DFT results

corundum (Al<sub>2</sub>O<sub>3</sub>), pair made of a lanthanum-on-aluminum substitution and a zirconium-on-aluminum substitution, charge 0, spin 1/2, about C3 symmetry, nucleus: O with 3 Al at 1.83 to 1.98 Å and 1 Zr at 2.08 Å, 2.08 Å from the atom with the most spin, mean of 3 alike by r2SCAN on HSE06 geometries -> ¹⁷O quadrupole coupling constant 2.65 MHz, atomic spin population (Voronoi partitioning) 0.032 electrons